Calculated properties

With SevenNet-l3i5 (machine-learned potential), we obtain for InGaAs2 [P3m1] a bulk modulus of 50 GPa.
With LDA, we obtain for Mg3SSe2 [Imm2] (remark: doubtful) a lowest optical phonon at the zone centre (negative if imaginary) of 38.91 cm⁻¹.
With MACE-MPA-0 (machine-learned potential), we obtain for Lu2ScAlO6 [I4/m] a volume of 11.1 Å³ per atom.
With MACE-MPA-0 (machine-learned potential), we obtain for In4Ga4N3As5 [P3m1] (remark: without LO-TO splitting) a highest zone-center phonon frequency of 658 cm⁻¹.
With SevenNet-l3i5 (machine-learned potential), we obtain for an isolated sheet of AlBCO a lowest optical phonon at the zone centre (negative if imaginary) of 60.32 cm⁻¹.
Calculations on Hg4SSeTe2 [Cm] with Stillinger-Weber (force field) (remark: without LO-TO splitting) yield a highest zone-center phonon frequency of 322 cm⁻¹.
Calculations on PdPtTe2 [P-3m1] with PBE yield a volume of 22.7 Å³ per atom.
Calculations on LaYAl2O6 [Imm2] (-4.5% uniaxial strain parallel to [001]) with SevenNet-0 (machine-learned potential) yield an energy relative to the unstrained cell of 19.96 meV/atom and a uniaxial stress, positive in tension of -13.04 GPa.
With PBEsol, we obtain for ZrTi2O6 [C2] (-0.75% biaxial strain in the (100) plane) (remark: doubtful) a hole mass (harmonic mean over directions) of 1.984 m_e.
With LDA, we obtain for VTaNbC3 [P3m1] a density of states within about 0.2 eV of the Fermi level of 0.404 states/eV per atom.
Calculations on Pb2MgS2Se [P3m1] with LAK (remark: doubtful: it includes the strain energy of another functional's geometry) yield a formation energy of -0.94 eV per atom.
With HSE03, we obtain for SnSi5 [P31m] a calculated band gap of 0.65 eV.
Calculations on ZrC [P63mc] with PBE (remark: doubtful) yield a density of states within about 0.2 eV of the Fermi level of 0.070 states/eV per atom.
With PBE, we obtain for B2NP [P3m1] (remark: doubtful) a mean electronic relative permittivity of 8.062.
With rev-vdW-DF2, we obtain for Hf2SSe3 [P1] (on the lattice of Pt2SSe3) a mean distance to the nearest neighbour of 2.548 Å and a mean distance from the Hf site to its 6 nearest neighbours of 2.578 Å.
With vdW-DF-C09, we obtain for Pb2GeSiO8 [C2/m] (on the lattice of Sn2GeSiO8) a mean electron effective mass of 0.29 electron masses.